r2SCAN molecular dynamics predicts that the recoil ejection of HfCl3 from the surface of initially bare amorphous HfO2, with O replaced by 2 Cl at 5.0 per nm² (kick along the outward normal to the group HfCl3 as a whole, which has 1 Hf-O and 2 Hf-Cl bonds to the surface and whose Hf lies 1.94 Å below the highest atom, 1.19 nm² cell at 0 K) (remark: not checked against measurements; may be off, as the trajectory didn't conserve energy well; a learned potential made the glass; the threshold for a recoil of one of its atoms alone could be quite different) has a threshold recoil energy at which the Hf leaves as HfCl4 of 2.36 eV.